Calculated properties

Compound, Symmetry, Case, Method, Result
W2V2S5Se3, P3m1, -, rVV10, electronic density of states near the Fermi level (within about 0.4 eV) 0.247 states/eV per atom; spin polarization P close to the Fermi level -36.93 %; largest local spin magnetic moment μ_spin 0.829 μB
calcium platinum zinc silicide CaPt2ZnSi, P4/nmm, "neutral point defect V_Si, calculated in a cell of 30 atoms", r2SCAN, electronic density of states near the Fermi level (within about 0.4 eV) 0.412 states/eV per atom